DFT results

Compound; System; Theory; Remark; m_Hirshfeld(Cu) [μB]; net spin magnetization [μB]
Cu single atom on pristine 1T-phase PtSe2 monolayer, free-standing; where it lands; r2SCAN+rVV10; the spin state depends on the k-mesh; 0.08; 1